Simulation summary

According to r2SCAN, cleavage through a sheet of V on Al sites in the (111) plane of Al (Fm-3m) (3.63 V per nm² or 1 per 4 primitive cells of the plane, neutral cell, cut between atomic planes 2.30 Å apart) (remark: this method missed its lab check) has a segregation energy per V atom from the bulk to the relaxed fracture surface (negative for an embrittler) of 0.35 eV and a change in relaxed work of separation ΔW_sep/W_sep,0 relative to the pure crystal of 10.8 %.